{"formula": "theta-aluminium oxide", "case": "Hf_{Al}-V_{Al} complex, charge +1, spin 3/2, on the Al site with 4 O at a mean 1.77 Å and the Al site with 4 O at a mean 1.77 Å, about Cs symmetry, nucleus: O with 3 Al at 1.77 to 1.97 Å, 3.81 Å from the atom with the most spin", "xc": "HSE", "remark": "the ground state is unsure", "isotropic ¹⁷O hyperfine constant A_iso [MHz]": -16.6, "¹⁷O dipolar hyperfine coupling T (A∥ = a_iso + 2T) [MHz]": -12.1, "¹⁷O quadrupolar coupling constant CQ [MHz]": 0.67, "quadrupole asymmetry parameter": 0.54, "Voronoi spin population of the atom [electrons]": 0.209, "integrated s spin density inside the atomic PAW sphere [electrons]": 0.008}
{"formula": "hafnium orthosilicate", "sg": "I41/amd, No. 141", "case": "Ti_{Hf}-V_{O} complex, charge +1, spin 1/2, about Cs symmetry, nucleus: O with 1 Si at 1.62 Å, 1 Ti at 2.07 Å and 1 Hf at 2.29 Å, 2.07 Å from the atom with the most spin, mean of 2 alike", "xc": "PBEsol on HSE06 geometries", "isotropic ¹⁷O hyperfine constant A_iso [MHz]": 5.52, "¹⁷O dipolar hyperfine coupling T (A∥ = a_iso + 2T) [MHz]": -0.85, "Voronoi spin population of the atom [electrons]": 0.007}
{"formula": "monoclinic zirconium oxide", "case": "Cl_{O}-Y_{Zr} complex, charge +1, spin 1/2, on the O site with 3 Zr at a mean 2.09 Å, about C1 symmetry, nucleus: O with 4 Zr at 2.17 to 2.28 Å, 2.82 Å from the atom with the most spin", "xc": "HSE", "remark": "this charge is never the stable one", "isotropic ¹⁷O hyperfine constant A_iso [MHz]": -4.67, "¹⁷O dipolar hyperfine coupling T (A∥ = a_iso + 2T) [MHz]": -3.99, "¹⁷O quadrupolar coupling constant CQ [MHz]": -0.94, "quadrupole asymmetry parameter": 0.30, "Voronoi spin population of the atom [electrons]": 0.021, "integrated s spin density inside the atomic PAW sphere [electrons]": 0.001}
{"formula": "monoclinic hafnium dioxide", "case": "Rh_{Hf} defect, charge +1, spin 1, about C1 symmetry, nucleus: O with 1 Rh at 2.03 Å and 3 Hf at 2.17 to 2.30 Å, 2.03 Å from the atom with the most spin", "xc": "DD-PBE0 on HSE06 geometries", "isotropic ¹⁷O hyperfine constant A_iso [MHz]": 0.27, "¹⁷O dipolar hyperfine coupling T (A∥ = a_iso + 2T) [MHz]": 2.54, "¹⁷O quadrupolar coupling constant CQ [MHz]": -4.54, "Voronoi spin population of the atom [electrons]": 0.038}
{"formula": "hafnium zirconate", "sg": "Pc, No. 7", "case": "Mg_{Hf}-N_{O} complex, polar orthorhombic phase, Hf and Zr in alternate (001) planes, charge +2, spin 1/2, on the O site with 2 Hf and 1 Zr at a mean 2.11 Å, about C1 symmetry, nucleus: O with 2 Hf at 2.10 to 2.36 Å and 2 Zr at 2.22 Å, 3.64 Å from the atom with the most spin", "xc": "PBEsol on HSE06 geometries", "isotropic ¹⁷O hyperfine constant A_iso [MHz]": -2.79, "¹⁷O dipolar hyperfine coupling T (A∥ = a_iso + 2T) [MHz]": -1.61, "¹⁷O quadrupolar coupling constant CQ [MHz]": 0.88, "Voronoi spin population of the atom [electrons]": 0.010}
{"formula": "hexagonal germanium oxide", "case": "Al_{Ge}-H_{i} complex, charge +1, spin 1/2, about C1 symmetry, nucleus: O with 1 Al at 1.69 Å and 1 Ge at 1.73 Å, 2.8 Å from the atom with the most spin", "xc": "DD-PBE0 on HSE06 geometries", "remark": "HSE06, which gave the structure, may spread the hole too far", "isotropic ¹⁷O hyperfine constant A_iso [MHz]": -1.86, "¹⁷O dipolar hyperfine coupling T (A∥ = a_iso + 2T) [MHz]": -5.51, "¹⁷O quadrupolar coupling constant CQ [MHz]": -5.68, "Voronoi spin population of the atom [electrons]": 0.029}